Computed values

Ba₂HfO₆Zr in Fm3̄m, P = 10 GPa; DFT-HSE06; theoretical smallest direct gap 5.045 eV
Pd₄Se in P4̄2₁c, (001)-plane biaxial strain: -2%; DFT-r2SCAN; lowest optical phonon at the zone centre (negative if imaginary) 67.52 cm⁻¹
AlB2-type calcium disilicide; PBEsol+SOC; theoretical band gap 0.0 eV; vs measured: CaSi2 (Cc type, tetragonal): band gap 0 eV (a metal, no gap)
CsLiCdSe2 in I-4m2; DFT-PBEsol; energy of formation -1.1 eV/atom
AlAsGa₂P₂ in P3̄m1; GFN1-xTB (tight binding) (remark: without LO-TO splitting); top optical phonon 232 cm-1
CuHfIr in Cmcm; DFT-PBEsol; elastic Debye temperature 291.7 K
AlAs₄Ga₂In in C2/m; DFT-r2SCAN (remark: without LO-TO splitting); top optical phonon 247 cm-1
H₆MnNa₃ in R3̄, (112̄0)-plane biaxial strain: -1.2%; TASK; largest spin moment on one atom 3.693 μB
Ag₅AuFr₂S₄ in C2/m; DFT-PBEsol; hole mass (harmonic mean over directions) 0.543 m_e; shear modulus (Hill average) 7.15 GPa; Young's modulus (Hill average) 18.03 GPa; highest zone-centre vibration of the computed cell 358.6 cm⁻¹; Poisson's ratio (Hill average) 0.261; longitudinal speed of sound in a polycrystal 1.937 km/s
CoTa₃W₂ in P4/mmm; DFT (LDA); theoretical band gap 0.0 eV
Ag₂BaS₂Se₂Sn in C2; DFT-PBEsol; bulk modulus 38 GPa
MoN in R3m, on the lattice of TiN; DFT-r2SCAN; density of states within about 0.2 eV of the Fermi level 0.395 states/eV per atom; mean Fermi velocity 5.819 10⁵ m/s; Drude plasma energy (mean over directions) 6.216 eV; Drude plasma energy (in the basal plane) 7.128 eV; Drude plasma energy (along c) 3.782 eV; resistivity times mean free path, ρλ (mean over directions) 7.881 10⁻¹⁶ Ω m²